Calculated properties

[HISS+SOC] CdHRb2Sb in P21/m, (0 1 0) surface plane, 7.1 Å film: calculated band gap = 1.61 eV
[DFT-r2SCAN] PtSSe in C2/m, two-dimensional (2D) nanosheet, 1 layer: calculated band gap = 1.72 eV
[DFT-HSE06] CoGeMg in P4/nmm, (1 0 0) surface plane, 5.8 Å film: calculated band gap = 0.00 eV
[HSE12s] Ni2TaV5 in P-4m2: calculated band gap = 0.00 eV
[DFT-HSE06] Mn2Mo5Ru4Ta in I4mm: calculated band gap = 0.00 eV
[rev-vdW-DF2] rock-salt LaS in Fm-3m: calculated band gap = 0.00 eV [measured: band gap 0 eV (a metal, no gap)]
[DFT-HSE06] AsLaNRu in P4/nmm: calculated band gap = 0.00 eV
[HISS+SOC] Al2Ga3InN6 in C2, (1 0 0) surface plane, 14.4 Å film: calculated band gap = 3.55 eV